Q: What does r²SCAN+rVV10 give for Pnma LaInO₃ (100) on a Fd-3m Ge (110) substrate?
A: The work of separation is 1.49 J/m², the shortest distance across is 1.85 Å and the interface dipole is -0.607 eV.

Task: estimate the r²SCAN+rVV10 result for Cmme Pb₂OClF (010) on a F-43m AlP (110) substrate.
Answer: work of separation 0.724 J/m², shortest distance across 2.30 Å and interface dipole -0.464 eV

Task: estimate the r²SCAN+rVV10 result for P-6m2 NbN (10-10) on a Pm-3n W (110) substrate.
Answer: work of separation 3.94 J/m², shortest distance across 1.95 Å and contact potential 0.686 eV

Q: What does r²SCAN+rVV10 give for Fd-3m TiW (100) [bcc (100)] on a P4₂/mnm SnO₂ (100) substrate (remark: this method failed a lab check: work of separation)?
A: The work of separation is 4.33 J/m².